Simulation summary

r2SCAN ΔSCF on r2SCAN+rVV10 geometries run on bare Co(0001) slab, surface Co atom (bonded to 9 Co, and to Si of the adsorbate; 0.1 Å below the adsorbate-free surface's top heavy atom) beside reacted SiCl4 (split into Cl2Si (on Co) and 2 × Cl (on Co)), adsorbed at a surface density of 1.19 × 10¹⁴ per cm² (remark: its lab check passed, but had no case like this; other products may be lower; about the mean of a spin-split line) finished: XPS chemical shift of Co 2p3/2 from the substrate component = 0.02 eV, initial-state Co 2p3/2 chemical shift referenced to the substrate signal = -0.16 eV, Co 2p3/2 core-level shift from the substrate line (final-state part only) = 0.18 eV
PBEsol ΔSCF on r2SCAN+rVV10 geometries run on Si-terminated bare CoSi₂(111) surface (outermost trilayer Si-Co-Si), surface Co atom (bonded to 7 Si, and to Al of the adsorbate; 0.6 Å below the adsorbate-free surface's top heavy atom; one of 2 alike) beside reacted AlHMe2 (split into CH3Al (on Co and Si), H (on Co and Si) and CH3 (on Si)), adsorbed at a surface density of 0.91 × 10¹⁴ per cm² (remark: its lab check passed, but had no case like this; other products may be lower) finished: XPS chemical shift of Co 2p3/2 from the substrate component = -0.26 eV